Simulation summary

SrC2 (P3121), start: r²SCAN, carriers: electrons | G0W0 from r2SCAN, with spin-orbit coupling where it matters, averaged at 300 K, over all directions | mean electron mass by G0W0: 0.56 mₑ